Computed values

NaBe4P3 (R-3m) by DFT-PBEsol (remark: without LO-TO splitting) => highest Γ-point phonon frequency 683 cm-1
TiSi₃C₄ (P3m1), +0.8% [1-100] uniaxial strain by DFT (r2SCAN) => calculated direct band gap 1.620 eV
Pt₂CaBaN₂ (P-4m2) by DFT-PBEsol (remark: doubtful: two programs disagree under PBEsol) => c-axis unscreened plasma energy 0.680 eV, ρλ figure of merit for c-axis transport 559.1 10⁻¹⁶ Ω m²
B₅P₂AsBi₂ (C2), at 10 gigapascals by evGW0@r2SCAN => calculated bandgap 1.54 eV